Simulation summary

revPBE predicts that ordered Hf0.25Zr0.75S2 (space group Pmm2) has a hole mass (harmonic mean over directions) of 0.406 m_e.
LDA predicts that lithium niobate-type ZnGeO3 (ε_biax = +1% in the (10-10) plane) has a hole mass (harmonic mean over directions) of 2.430 m_e, an energy relative to the unstrained cell of 2.220 meV/atom and a mean in-plane stress, positive in tension of 3.769 GPa.
GGA-PBE predicts that chalcopyrite AgAlTe2 ((001)-plane biaxial strain: +2.25%, cell clamped out of plane) has a hole mass (harmonic mean over directions) of 0.235 m_e, an energy relative to the unstrained cell of 8.566 meV/atom and a mean in-plane stress, positive in tension of 1.851 GPa.
optB88-vdW gives NaNbO2S (space group P4/mmm) (remark: doubtful) a hole mass (harmonic mean over directions) of 0.440 m_e.
GGA-PBEsol predicts that Ge7Si5 (space group Cm) has a hole mass (harmonic mean over directions) of 0.127 m_e.
LDA gives ordered Sc0.8In0.2N (space group R-3m) a hole mass (harmonic mean over directions) of 0.376 m_e.
r²SCAN gives Pb3HfZr2O9 (space group Cmmm) (remark: doubtful) a hole mass (harmonic mean over directions) of 0.552 m_e.
PBEsol+D3(BJ) gives Cs2AgBiF6 (space group Fm-3m) a hole mass (harmonic mean over directions) of 0.762 m_e.